First-principles data

With HSE06 on r2SCAN geometries, we obtain for an O atom (bonded to 2 In and 2 Zn; 2.75 Å from the defect) at an O vacancy holding one H (charge +1; as H on metal; the missing O was bonded to 3 In; nearest metals In at 1.9 Å, In at 2.2 Å, In at 2.3 Å, Ga at 2.9 Å and Ga at 3.5 Å) in amorphous InGaZnO4 generated with a cooling rate of 3 K/ps (remark: such values missed their lab check; a learned potential made the glass) a ¹⁷O QCC (C_Q) of 4.06 MHz.